Calculated properties

- NbFe2Ir (P4/mmm): DFT (r2SCAN) volume 13.7 Å³ per atom
- Na4BiIn3S8 (R-3m): r2SCAN shifted to the HSE06 gap refractive index at long wavelengths 2.48, electronic permittivity 6.17, refractive index at 589 nm 2.66, birefringence at long wavelengths 0.150, birefringence at 589 nm 0.204, onset of direct absorption at 1 per μm 3.07 eV
- Rb2Sb4S7 (P21/c): hybrid DFT (HSE06) computed least direct gap 1.95 eV, computed band gap with spin-orbit coupling 1.84 eV, computed least direct gap with spin-orbit coupling 1.92 eV
- tetragonal CaMnF4 (I4/mcm, #140): r2SCAN+U magnetic moment 0.00 μB per atom
- trigonal InCrTe2 (P-3m1, #164): r2SCAN+rVV10 (remark: metallic, and in good metals electrons carry most of the heat) bulk over shear modulus 2.08, longitudinal sound speed 3.30 km/s, transverse sound speed 1.78 km/s, mean sound speed 1.99 km/s, Debye temperature 196 K, minimum lattice thermal conductivity 0.42 W/(m K)
- monoclinic AuSbOS (P21, #4): r2SCAN shifted to the HSE06 gap refractive index at 589 nm (along b) 2.51, refractive index at 589 nm (nearly perpendicular to the ab plane) 2.67, refractive index at 589 nm (at 9° from a) 2.69
- trigonal Y7Co6Sn23 (P-3m1, #164), recoil-free γ-ray resonance absorption by tin-119: DFT (r2SCAN) mean isomer shift against CaSnO3 or SnO2 2.13 mm/s
- CdPtBr5 (C2/c): r2SCAN+rVV10 mean Bader basin volume (Cd) 18.7 Å³, mean Bader basin volume (Pt) 17.7 Å³, mean Bader basin volume (Br) 31.8 Å³
- triclinic Pd5Pt5Au2 (P-1, #2): DFT (r2SCAN) states at the Fermi level 1.36 per eV per atom
- C26H20B2Br2N4O4 (P-1): hybrid DFT (HSE06) computed least direct gap 1.86 eV, computed band gap with spin-orbit coupling 1.85 eV
- monoclinic Sr3Ca2Ir (C2/c, #15): r2SCAN+rVV10 formation energy -0.08 eV per atom
- triclinic C7H12ClO6P (P-1, #2): r2SCAN+rVV10 hole mass (at 28° from [11−1]) 11 m_e, hole mass (at 13° from [1−1−1]) 33 m_e
- monoclinic K2MgSnCl6 (P21/c, #14): r2SCAN+rVV10 formation energy -1.95 eV per atom
- kröhnkite-type Na2Mn(SO4)2·2H2O: r2SCAN+U shifted to the HSE06 gap refractive index at long wavelengths 1.57, electronic permittivity 2.47, refractive index at 589 nm 1.58, birefringence at long wavelengths 0.029, birefringence at 589 nm 0.029, Abbe number 78; vs experiment: refractive index = 1.553 (at 589 nm, greatest principal value)
- P2Se7 (P-1): r2SCAN+rVV10 computed least direct gap 1.32 eV
- trigonal Mg2CdP2 (P3m1, #156): DFT (r2SCAN) electron mass (in the ab plane) 0.27 m_e, electron mass (along c) 0.28 m_e